Simulation summary

HSE06 on r²SCAN geometries run on In2O3 (Ia-3) with Ge on 3.12% of the In sites (9.5×10²⁰ cm⁻³), periodic array of neutral dopants, site beside 6 O, at the undoped r2SCAN lattice, site symmetry -3, no spin-orbit coupling (remark: this method missed its lab check; another form is close in energy, and other methods may prefer it) finished: calculated change in the band gap on doping (between the host-like band edges) = -0.188 eV
LAK on r²SCAN geometries run on amorphous In-Ga-Zn-O (In:Ga:Zn = 1:2:1), O atom (bonded to 2 In and 1 Ga at 1.90 to 2.18 Å), defect-free, melt-quenched sample 2 (remark: such values missed their lab check; a learned potential made the glass) finished: quadrupole coupling C_Q of ¹⁷O = 3.55 MHz
r²SCAN on r²SCAN+rVV10 geometries run on borophosphosilicate glass with a 3:2:14 molar ratio of boron to phosphorus to silicon (model composition Si28B6P4O75), one NH3 molecule, bottleneck in one cell, ring of 8 Si + 1 B + 2 P + 11 O, center 2.25 Å from the closest atom of the pristine glass, closest contact d(H–O) = 2.10 Å (remark: not checked against measurements; the glass is a bond-switching model; the barrier is only a lower bound for its path; a lower path may be missing) finished: barrier to permeation (highest point of the easiest path through the glass, relative to the free gas) = 0.33 eV, barrier to diffusion (highest point of the easiest path through the glass, relative to the lowest site) = 1.55 eV
ωB97M-V//ωB97X-D3(BJ) run on reaction Ti(SH)4⁺(g) → Ti(SH)3⁺(g) + SH(g) (remark: not checked against measurements) finished: dissociation energy at 0 K = 1.72 eV
rev-vdW-DF2 run on CH3CH(CH3)OH on W(110) finished: zero-point energy change on adsorption = 0.02 eV, net Bader charge on the adsorbate = -0.02 e, work function change on adsorption (one adsorbate per 1.14 nm²) = -0.93 eV, highest harmonic wavenumber of the adsorbate = 3497 cm-1
hybrid DFT (HSE06) run on polar orthorhombic (space group No. 29) HfO2 co-substituted with La (3.12% of cation sites) and Gd (3.12% of cation sites) plus compensating O-site vacancies (1.56% of O sites), zero stress, single Hf30LaGdO63 SQS, single domain, axis 1 ∥ long axis, axis 3 ∥ P (fluorite reference) (remark: not checked against measurements) finished: elastic constant C44 = 93 GPa, elastic constant C55 = 81 GPa, elastic constant C66 = 119 GPa
rev-vdW-DF2 run on PF3 adsorbed on Al-terminated RuAl(100) (remark: this method missed its lab check on binding energies; an adsorbate has partly split; some starts fell apart, so it may be short-lived) finished: harmonic free energy of adsorption at 10 Pa (200 °C) = -0.64 eV, harmonic free energy of adsorption at 10 Pa (300 °C) = -0.40 eV, harmonic free energy of adsorption at 10 Pa (400 °C) = -0.17 eV
PBE0-D3(BJ) run on gas-phase reaction SiH2(PMe3) → SiH2 + PMe3 finished: Si-P distance to the leaving ligand in the reactant = 2.269 Å, total Wiberg-Mayer bond order to the leaving ligand = 0.91, relaxed force constant of the bond that breaks = 151 N/m, Bader charge on the leaving ligand in the reactant = 0.02 e, electronic dissociation energy to unrelaxed fragments = 207 kJ/mol
DFT (r2SCAN) run on amorphous In-Ga-Zn oxide (In:Ga:Zn = 2:1:1), 10 non-hydroxyl O atoms (those within 4 Å of the defect) at interstitial H (charge -1; as a hydroxyl; nearest metals Zn at 2.4 Å, Zn at 2.5 Å, In at 2.6 Å, In at 2.8 Å and In at 3.0 Å) (remark: not checked against measurements; a learned potential made the glass; metals trap two of the electrons, and in HSE06 such forms are almost never as stable as charge +1; without the cell's charged background, about 0.2 eV higher per unit of positive charge) finished: mean initial-state O 1s binding-energy shift (relative to the same atoms without the defect) = -0.10 eV
HSE06 on r²SCAN+rVV10 geometries run on α-In2Se3-type In2S3 monolayer, εxx = εyy = +1%, geometry optimized from a polar structure, bottom metal CN = 4, top metal CN = 6 (remark: not checked against measurements) finished: calculated band gap = 2.0 eV
r²SCAN+rVV10 run on initially bare (100) surface of NiO after replacing 0.7 O per nm² with 2 Cl each, reaction O(surface) + Cl2(g) → 2 Cl(surface) + 1/2 O2(g), 1.38 nm^2 surface supercell (remark: not checked against measurements) finished: mean reaction energy (from zero up to this coverage) = -0.74 eV
PBEsol ΔSCF on r²SCAN+rVV10 geometries run on amorphous InGaZnO4 with 6.9 OH per nm², O atom (bonded to Mo; accepting an H bond from O) of intact adsorbed MoO2Cl2, coverage 0.86 per nm² (remark: its lab check passed, but had no case like this; one small patch, and a learned potential made the glass; the surface is metastable, as it has a lower form; partly dissociated, with a bond stretched by over 18%; at best metastable, as a reacted form is lower; a bond of the surface opens) finished: core-level O 1s binding energy (from the vacuum level of the adsorbate-free surface, calibrated to one measured line) = 535.64 eV, core-level O 1s binding-energy shift (relative to the substrate's own line) = 1.00 eV